DFT results

| Crystal | Space group | System | Theory | Remark | Substitutional energy [eV] |
|---|---|---|---|---|---|
| Ag2HgSnS3Se | Cm | P_S (site 1 of 2), 1 in 12 | hybrid DFT (HSE06) | - | 1.4 |
| fluorite-type PtAl2 | - | Ti_Pt, 1 in 8 | DFT (r2SCAN) | - | 4.9 |
| A15 Mo3Pt | Pm-3n | Nb_Mo, 1 in 24 | rMS-RPBEl | doubtful: it includes the strain energy of another functional's geometry | -0.5 |
| Ag2CdSiSe3Te | Cm | Hg_Cd, 1 in 4 | DFT (r2SCAN) | - | 0.9 |
| Ge2As2Te5 | P-3m1 | In_Te (next to 3 As), 1 in 20 | rev-vdW-DF2 | - | 0.1 |
| 4Hb-TaSe2 | P63/mmc | Cu_Ta (site 2 of 2), 1 in 12 | optB88-vdW | doubtful: it includes the strain energy of another functional's geometry | 3.2 |
| cubic pyrochlore Ca2Ta2O7 | - | Bi_Ta, 1 in 8 | DFT (PBEsol) | - | 7.6 |
| scheelite-type ZrSiO4 | - | Li_Zr, 1 in 8 | hybrid DFT (HSE06) | doubtful: it includes the strain energy of another functional's geometry | 13.7 |
| TiTaWAl | F-43m | Sc_Ti, 1 in 8 | r2SCAN+SOC | - | 0.4 |
| Ti2Co3Si | P63/mmc | Zr_Ti, 1 in 12 | DFT (r2SCAN) | - | 0.1 |
| rock-salt TiC | Fm-3m | As_Ti, 1 in 16 | hybrid DFT (HSE06) | - | 7.4 |
| Hf2ZrTi2S10 | P3m1 | In_Ti (site 1 of 2), 1 in 6 | MACE-MPA-0 (machine-learned potential) | doubtful: it includes the strain energy of another functional's geometry | 3.3 |
| CaCo4P2 | P42/mnm | Zr substituting for Ca, 1 in 4 | TM | doubtful: it includes the strain energy of another functional's geometry | -1.3 |
| MgCr4S8 | R-3m | Fe_Cr (site 2 of 2), 1 in 8 | MACE-MPA-0 (machine-learned potential) | - | 1.0 |
| In5GaP4Sb2 | Pm | Sn_In (site 1 of 5), 1 in 10 | hybrid DFT (HSE06) | doubtful: it includes the strain energy of another functional's geometry | 1.3 |
| H2MnPCO6 | C2/m | Si substituting for P, 1 in 4 | DFT (PBEsol) | - | -0.6 |
| Zr4NiCu | I422 | Ta_Zr, 1 in 16 | SOGGA | doubtful: it includes the strain energy of another functional's geometry | 0.4 |
| CuAu-ordered CuInS2 | P-4m2 | Fe_In, 1 in 8 | r2SCAN+rVV10 | - | 0.6 |
| KCuH2 | I-42d | Zn substituting for Cu, 1 in 8 | DFT (PBEsol) | doubtful | 1.5 |
| Mg2WRh3 | P4/mmm | Zn substituting for Mg, 1 in 8 | hybrid DFT (HSE06) | - | 0.0 |
| ilmenite-type ZnGeO3 | R-3 | Te_Zn, 1 in 8 | PET-MAD-S 1.6 (machine-learned potential) | - | 6.2 |
| MgAg2Zn | Fm-3m | Li substituting for Mg, 1 in 8 | hybrid DFT (HSE06) | doubtful | 0.0 |
| Nb2Pt9Al | P4/mmm | Zn_Pt (site 3 of 4), 1 in 18 | DFT (r2SCAN) | - | 1.1 |
| Al2CO | I-42d | N_O, 1 in 8 | MS2 | doubtful: it includes the strain energy of another functional's geometry | 4.1 |